Ga2CuRh2MnTi2 [P-4m2, no. 115] / r²SCAN / mean density of states in a window of roughly ±0.2 eV centred on EF 0.315 states/eV per atom / Hill shear modulus 88.71 GPa / Young's modulus E in the Hill approximation 231.3 GPa / elastic modulus C11 326.6 GPa / elastic modulus C12 109.7 GPa / elastic modulus C13 156.1 GPa